{"formula": "α-cristobalite SiO2(101) surface with a single-silanol density of 4.9 nm⁻²", "case": "reaction O-H* + Si2H6 → O-SiH3* + SiH4 (first ligand exchange), lateral cell area of 1.63 nm²", "xc": "transition-state theory on r2SCAN+rVV10", "remark": "this method missed its lab check on barriers; a lower path may exist", "log10 k (s⁻¹) for barrier crossing from the adsorbed state, 300 °C": -3.1, "log10 k (s⁻¹) for barrier crossing from the adsorbed state, 400 °C": -1.0}
{"formula": "otherwise H-covered Si(110)", "case": "reaction NH3(g) → NH2* + H* (dissociative adsorption) at two top atoms that surface each other across a trough (bare Si and bare Si), 1.25 nm² cell", "xc": "transition-state theory on ωB97M-V//r2SCAN+rVV10", "remark": "r2SCAN+rVV10 missed its lab check on barriers", "log10 k (s⁻¹) for barrier crossing from the adsorbed state, 400 °C": 11.2, "log10 k (s⁻¹) for barrier crossing from the adsorbed state, 600 °C": 11.7, "log10 k (s⁻¹) for barrier crossing from the adsorbed state, 800 °C": 11.9, "log10 k (s⁻¹) for barrier crossing from the adsorbed state, 1000 °C": 12.1}